First-principles data

When NbSiTi$_{2}$ (I-4) is calculated with DFT-PBEsol, the calculated energy band gap is 0.00 eV.
We ran DFT (r2SCAN) on CaC (calcium monocarbide) (C2/m) and found that its V/N is 22.5 Å^3/atom.
We ran DFT (r2SCAN) on PrZn2 (Imma) and found that its density is 7.04 g/cm^3, its formation energy ΔE$_{cp}$ relative to the most competing phases is -44 meV atom⁻¹ and its electronic DOS g(E$_{F}$) is 0.78 per eV per atom.
When Li2GeP2 (Fdd2) is calculated with DFT (r2SCAN), the total magnetic moment per atom is 0.00 Bohr magnetons per atom.
We ran hybrid DFT (HSE06) on H$_{6}$MgSr$_{2}$ (P-3m1) and found that its calculated direct gap E$_{g}$^dir is 4.15 eV.
When Na$_{3}$PO$_{4}$ (trisodium phosphate) (P2$_{1}$/m) is calculated with DFT (r2SCAN), the ε(0) is 5.7.
We ran DFT (r2SCAN) on LiF (P63/mmc) and found that its formation energy is -3.06 eV atom⁻¹. When LiF (Fm-3m) is measured, the formation enthalpy is -616 kJ/mol (298 K).
When Ag$_{2}$Hg (Immm) is calculated with DFT-PBEsol, the logarithmic average phonon frequency ω$_{log}$ is 8.5 meV and the twice the first moment of the Eliashberg function α²F(ω) is 28 meV².